Q: What does r²SCAN+rVV10 give for B-tantalum pentoxide?
A: The bulk modulus is 142 GPa.

Q: What does DFT (PBEsol) give for monoclinic Zr2SeS2 (#12)?
A: The bulk modulus is 80 GPa.

Q: What does Boltzmann equation in r²SCAN, with Mg's mass set to 65.4 give for tetragonal ordered Mg0.2Zn0.8S (#82) (temperature: 300, grain: 20, mass of: Mg, mass: 65.4)?
A: The mean lattice thermal conductivity in grains of 20 nm at 300 K by the Boltzmann equation in r2SCAN, with one element's mass changed is 3.81 W/(m K).

Task: estimate the HSE06 hybrid DFT result for monoclinic Mg3Ga2Se6 (#5).
Answer: calculated least direct gap 2.53 eV

Task: estimate the r2SCAN meta-GGA result for rhombohedral Zr4BN3 (#166).
Answer: energy of formation -1.60 eV/atom

Task: estimate the Meep, on r²SCAN result for tetragonal Li4BaPb8 (#139).
Answer: wire-grid extinction ratio at 365 nm 25.7 dB and wire-grid transmittance at 365 nm 72 %

Task: estimate the r2SCAN meta-GGA result for monoclinic MgVF5 (#15).
Answer: density 3.31 g/cm³, energy above competing phases 41 meV/atom and cohesive energy 5.01 eV/atom

Q: What does r²SCAN+rVV10 give for the (001) face of tetragonal SrBiSe2F (#129)?
A: The surface energy is 0.28 J/m2.